DFT results

## Al–O cleavage of [Al(OH)₃-OSi(OH)₃]⁻(aq) by HF₂⁻(aq) (Al silicate cluster model), extra explicit waters: 3, etchant: 1 M, path: new group binds to the metal first
LC-ωPBE-D3(BJ)/SMD//B3LYP-D4 results
remark: this method missed its lab check; continuum solvation is poor at so high a charge; includes the metal's uptake of water; the metal may hold too few waters; forms with a further bridge, which can be much lower, were left out
Gibbs energy of the product complex relative to the separated reactants (25 °C): 4.6 kJ/mol

## gas-phase dissociative ionization e⁻ + SnMe3Cl → SnMe3 + Cl⁺ + 2 e⁻
CCSD(T)//ωB97X-D3(BJ) results
remark: not checked against measurements
thermochemical threshold energy at 0 K: 17.17 eV

## near-interface H interstitial at coherently strained Al₀.₂₅Ga₀.₇₅N on GaN(0001), in GaN, 2.5 Å from interface 2 on its N face (0001̄) facing Al₀.₂₅Ga₀.₇₅N, relaxed with 1 N bond(s) at charge +1 and 3 Ga bond(s) at charge -1
r2SCAN results
remark: one site in one model; shallow levels aren't counted
stable charge with the Fermi level at the VBM of GaN: 1 e
stable charge with the Fermi level at the CBM of GaN: -1 e

## AlHF2 adsorbed on Al/Rh-terminated RhAl(110)
rev-vdW-DF2 results
zero-point energy change on adsorption: 0.02 eV
net Bader charge on the adsorbate: 0.13 e
work function change on adsorption (one adsorbate per 1.01 nm²): 0.56 eV
highest harmonic wavenumber of the adsorbate: 1753 cm-1

## α-cristobalite SiO₂(101) surface with 4.9 single silanol groups per nm², C atom (in C4H12NOSi; bonded to 3 H and Si) of the adsorbed product of the step O-SiMe2(NMe2)* + N2O → O-SiMe(NMe2)(OMe)* + N2 (earlier: SiMe2(NMe2)2 binds at O-H and loses NMe2 as HNMe2), coverage = 0.61/nm2
HSE06 ΔSCF on r²SCAN+rVV10 geometries results
remark: its lab check passed, but had no case like this; the product may have lower forms
core-level C 1s binding energy (from the vacuum level of the adsorbate-free surface, calibrated to one measured line): 290.42 eV

## Cu [Fm3̄m, cubic], substitutional Rh (Cu site) at the 1/2⟨110⟩ dislocation of edge character, dislocation with b = 1/2⟨110⟩ lying along ⟨112⟩ in the (111) slip plane, defect–image distance 8.7 Å along the line
r²SCAN on PBEsol geometries results
remark: this method missed its lab check
binding energy to the dislocation (positive if they attract): 0.09 eV

## clean Si(100)-p(2×2) surface with asymmetric dimers, surface Si atom (bonded to 3 Si, and to C of the adsorbate; 0.4 Å below the adsorbate-free surface's top heavy atom) beside intact adsorbed COS, coverage = 0.85/nm2
r²SCAN+rVV10 results
remark: partly dissociated, with a bond stretched by over 18%
bond length Si-Si: 2.35 Å
bond length Si-C (to the adsorbate): 1.95 Å

## amorphous InGaZnO4 of low density (4.75 g/cm³), In atom (with a share of the trapped electrons; neighbours O at 2.04, 2.12 and 2.17 Å; nearest metal In at 2.77 Å; 2.07 Å from the defect) at an O vacancy (charge 0; the missing O was bonded to 2 In and 1 Zn; nearest metals In at 2.1 Å, In at 2.2 Å, Zn at 2.5 Å, Zn at 2.8 Å and Zn at 3.6 Å)
HSE06 on r²SCAN geometries results
remark: such values missed their lab check, which had only other elements; a learned potential made the glass
quadrupole coupling C_Q of ¹¹⁵In: -325 MHz
field-gradient asymmetry η: 0.20

## gas-phase dissociative electron attachment e⁻ + IrMeCl3 → IrMeCl2⁻ + Cl
PBE0-D3(BJ)//ωB97X-D3(BJ) results
remark: not checked against measurements
thermochemical threshold energy at 0 K: -0.19 eV

## V_O in a-In-Ga-Zn-O (In:Ga:Zn = 4:1:1), 4-site average, 3 In + 1 Zn around O
HSE06 results
remark: a learned potential made the glass; not checked against measurements; the RPA puts such levels lower in energy; leaves out sites that trap nothing; some of its traps are shallow in r2SCAN, and may ionise in a larger cell
transition level below conduction band (+2/0): -0.44 eV
transition level below conduction band (+2/0, with both charges kept at one site): -0.27 eV

## α-GeTe, point defect H(Te)
DD-RSH-CAM + a hydrogenic model with r²SCAN's band mass results
remark: spin-orbit coupling matters here, and is left out; this method missed its lab check
transition level above valence band (0/-1): 0.00 eV
transition level below conduction band (0/-1): 0.55 eV

## wurtzite AlN with Hf on 4.17% of the cation sites and C on 4.17% of the anion sites, stress-free, one quasi-random Al46Hf2C2N46 cell
r2SCAN results
remark: the same calculation in r2SCAN+rVV10 missed its lab check
optical permittivity perpendicular to c: 4.41
optical permittivity along c: 4.67

## Ti on Zr's site in a stack of monoclinic ZrO2(010) between TiN(001) electrodes with 5.5 more O per nm², 10.7 Å from the electrode's outer plane at interface 1, in the monoclinic ZrO2, at a site bonded to 7 O, 9.2×10¹³ per cm²
HSE06 results
remark: one site in one model
charge state at the electrode's Fermi level: 0.00 e
number of Bader electrons that the electrode gains from the defect: -0.02
length of the Ti atom's shortest bond, to O: 1.84 Å
Bader charge of the Ti atom: 2.43 e

## pair of neutral Ge and Re atoms in vacuum, lowest-energy state found, with respect to the isolated atoms
scalar-relativistic Hartree-Fock results
remark: not checked against measurements; lacks spin-orbit coupling, which matters here
interaction energy (1.6 Å apart): 14.11 eV
interaction energy (1.8 Å apart): 5.336 eV
interaction energy (2 Å apart): 1.376 eV
interaction energy (2.2 Å apart): -0.332 eV

## pair of neutral Ni and In atoms in vacuum, b = 0 trajectory on the lowest electronic state found, as a function of relative translational energy
scalar-relativistic PBE0 results
remark: not checked against measurements
distance of closest approach (at 1000 eV): 0.616 Å
distance of closest approach (at 3000 eV): 0.445 Å

## Al(CH₃)₃Cl(ads) → Al(CH₃)₃(ads) + Cl(ads) on Al-terminated Al₃Ta(110)
rev-vdW-DF2 results
remark: this method puts whole depositions too far uphill
reaction energy (each species adsorbed separately): -0.39 eV